Computed values

## YMg5In6 (No. 71)
r2SCAN results
PDOS(EF) of yttrium 4d orbitals per eV per atom of Y: 0.90
PDOS(EF) of indium 5s orbitals per eV per atom of In: 0.082
PDOS(EF) of indium 5p orbitals per eV per atom of In: 0.41

## Y2Sc3Se6 (No. 12)
r2SCAN results
remark: metallic, and in good metals electrons carry most of the heat
K/G: 1.55
longitudinal speed of sound: 5.04 km s⁻¹
shear sound velocity: 2.96 km s⁻¹
Debye velocity: 3.28 km s⁻¹
T_Debye: 341 K
minimum lattice contribution to the thermal conductivity: 0.74 W/(m·K)

## La2Pd4SnGe3 (No. 115)
r2SCAN results
DOS at EF: 0.60 per eV per atom

## CaCuV2O7 (No. 13)
r2SCAN results
C44: 57.9 GPa
C55: 16.5 GPa
C66: 14.4 GPa
C15: 0.8 GPa
C25: 2.5 GPa
C35: 7.4 GPa

## CsCl3 (No. 62)
HSE06 results
calculated band-gap energy: 3.9 eV

## Ti2VFe3 (No. 123)
r2SCAN results
V NQCC (absolute value): 0.214 MHz
highest NQR transition frequency for V: 0.046 MHz

## Ca3MgAl8 (R3m)
r2SCAN results
avg. Bader charge (Ca): 1.26 e
avg. Bader charge (Mg): 1.49 e
avg. Bader charge (Al): -0.66 e

## LaNi2Al5 (Immm)
r2SCAN results
avg. Bader charge (La): 1.44 e
avg. Bader charge (Ni): -3.60 e
avg. Bader charge (Al): 1.15 e

## Mn3CuAl4 (P4/mmm)
r2SCAN results
average QTAIM atomic volume of Mn: 15.7 Å3
average QTAIM atomic volume of Cu: 17.5 Å3
average QTAIM atomic volume of Al: 11.1 Å3

## NaTlCaBr4 (No. 74)
r²SCAN+rVV10 results
electron occupation of the 6s subshell per thallium atom: 2.0
Tl 6s-band center vs. VBM (occupied states): -3.31 eV
electron occupation of the 6p subshell per thallium atom: 0.8
electron occupation of the 4p subshell per bromine atom: 5.6
Br 4p-band center vs. VBM (occupied states): -1.79 eV

## Cu2HfS3 (P21/m)
r2SCAN results
effective mass of holes in the b direction: 0.34 m_e
hole mass 2° off [101]: 0.93 m_e
hole band mass in a direction inclined at 26° to [100]: 2.9 m_e

## LiCO2Br (No. 59)
r²SCAN+rVV10 results
density-of-states mass md* for holes: 11 m_e
NV (300 K): 9.3e+20 cm^-3
VB1–VB2 splitting: 0.00 eV